Computed values

At the DFT-LDA level, a N(i)^× center in IrRhO4 (Cmmm) (24-atom simulation cell) shows a DOS near EF (about ±0.4 eV) of 0.424 states/eV per atom.

At the LAK level, AgLi3 (Fm-3m) shows a DOS near EF (about ±0.4 eV) of 0.332 states/eV per atom.

According to PBE+D3(BJ), a neutral Te interstitial in BaZrTe6 (Amm2) (32-atom cell) has a DOS near EF (about ±0.4 eV) of 0.386 states/eV per atom.

According to PBE+rVV10L, a V(Sb)^× center (site 3 of 3) in BiSb3Te6 (Cm) (30-atom simulation cell) has a DOS near EF (about ±0.4 eV) of 0.232 states/eV per atom.